Computed values

At the PBEsol level, Ga2CO (No. 160) shows a unit-cell parameter a of 3.292 Å and a c of 15.76 Å. According to LDA, a neutral Si-on-Ge antisite in GeSiO4 (C2221) (24-atom cell, from the pure elements) (remark: doubtful: it includes the strain energy of another functional's geometry) has a defect formation energy of -3.8 eV. According to r2SCAN, the (11-20) surface of LiCuS (P63/mmc) (9.7 Å film) has an electron affinity (EA) of 3.1 eV. According to PET-OMat-S (machine-learned potential), Sc-site Lu in ScCd3 (No. 194) (site fraction 1/6) has a substitution energy of 0.0 eV. According to r2SCAN, the (010) face of W2MoGeSi5 (No. 8) (d_slab = 9.1 Å) has a ⟨d_NN⟩ of 2.521 Å, a slab thickness between the outermost nuclei of 7.291 Å and a minimum distance between any two atoms of 2.488 Å. At the PBEsol level, SiGeC2 (No. 115) shows a computed band gap E_g of 1.3 eV. According to PBEsol, Si-site B (site 3 of 5) in SnSi5C6 (No. 8) (site fraction 1/10) has a unit-cell parameter a of 16.33 Å, a b lattice parameter of 3.099 Å, a c of 5.165 Å, a ⟨d⟩ from the doped site to its 4 NNs of 1.747 Å and a lattice volume change on a per-atom basis of -2.914 %. According to PET-OMat-S (machine-learned potential), a neutral Ni-on-Co antisite in CoNiAl2 (No. 4) (32-site supercell, all Δμ = 0 relative to the elemental phases) has a defect formation energy of -0.5 eV. At the PBEsol level, the (001) surface of Cu2MnSn (Cmcm) (4.3 Å film) shows a work function φ of 4.4 eV. According to vdW-DF-C09, a sheet of Hf2ZrS3Se3 (Cm) (3 layers) (remark: doubtful) has an ionization energy of 5.7 eV. According to PBE, Bi-site Ag in Cu3Sn2Bi (No. 164) (site fraction 1/6) has a unit-cell parameter a of 4.242 Å, a c of 15.40 Å, a ⟨d⟩ from the doped site to its 6 NNs of 2.728 Å and a lattice volume change on a per-atom basis of -1.471 %. At the PBE level, Ga5PN3As (Cm) shows a mean density of states in a window of roughly ±0.4 eV centred on E_F of 0.039 states/eV per atom and an alloy formation enthalpy from the Cm parent compounds Ga5P4As and Ga5N4As of 78.18 meV/atom.